{"formula": "Au4C6Se5S", "sg": "P1", "xc": "DFT (r2SCAN)", "remark": "doubtful: it includes the strain energy of another functional's geometry", "E_mix (ref. Au₂C₃S₃ and Au₂C₃Se₃, both P1̄) [meV per atom]": 0.251}
{"formula": "orthorhombic YNiGe (yttrium nickel germanide)", "sg": "No. 62", "xc": "mBEEF", "mean density of states in a window of roughly ±0.4 eV centred on E_F [states/eV per atom]": 0.533}
{"formula": "MgLaRu2Ge2", "sg": "P4mm", "case": "Ni substituting for Ru, 1 in 8", "xc": "hybrid DFT (HSE06)", "mean density of states in a window of roughly ±0.4 eV centred on E_F [states/eV per atom]": 0.342}
{"formula": "rhombohedral Ca₄AuAg₂ intermetallic", "sg": "No. 166", "case": "cadmium substitutional on silver (Cd_Ag), 1-in-8 replacement", "xc": "DFT (r2SCAN)", "substitution energy [eV]": 0.01}
{"formula": "AlB2-type CrB₂", "case": "tin substitutional on chromium (Sn_Cr), with 12.5% tin", "xc": "DFT (PBEsol)", "mean density of states in a window of roughly ±0.4 eV centred on E_F [states/eV per atom]": 0.593, "spin polarization P close to the Fermi level [%]": 35.41, "total magnetization of the cell [Bohr magnetons]": 9.532, "highest spin moment of any atom [Bohr magnetons]": 1.403}
{"formula": "rhombohedral LiLa₂FeO₆ (lithium lanthanum iron oxide)", "sg": "No. 148", "case": "fluorine substitutional on oxygen (F_O), 1-in-24 replacement", "xc": "DFT (r2SCAN)", "remark": "not the ground state", "total magnetization of the cell [Bohr magnetons]": 11, "highest spin moment of any atom [Bohr magnetons]": 2.402}
{"formula": "LaY2PS2", "sg": "P1", "xc": "DFT (PBEsol)", "formation enthalpy [eV per atom]": -2.03}
{"formula": "Ta4Al2CN", "sg": "P-3m1", "case": "(11-20) surface, 7.5 Å film", "xc": "DFT (PBEsol)", "work function [eV]": 3.84}
{"formula": "rhombohedral La₈P₃NTe₄", "sg": "No. 166", "xc": "optB88-vdW", "mean density of states in a window of roughly ±0.4 eV centred on E_F [states/eV per atom]": 0.415}
{"formula": "tetragonal BaMgAg intermetallic", "sg": "No. 129", "xc": "DFT (r2SCAN)", "mean density of states in a window of roughly ±0.4 eV centred on E_F [states/eV per atom]": 0.719}
{"formula": "tetragonal YNiCuSi₂ (yttrium nickel copper silicide)", "sg": "No. 119", "case": "(100)-oriented surface, 11.8 Å thick film", "xc": "DFT (PBEsol)", "surface energy [J/m²]": 1.96}
{"formula": "orthorhombic TlCuZrSe₃ (thallium copper zirconium selenide)", "sg": "No. 63", "case": "(110)-oriented surface, 11.0 Å thick film", "xc": "DFT (r2SCAN)", "surface energy [J/m²]": 0.46}